Crystal, Symmetry, Theory, Electron effective mass [electron masses]
RbCu3Se2, "P-3m1, #164", mBJ, 0.64
MgCdB4C4, "P2/m, #10", r2SCAN, 0.52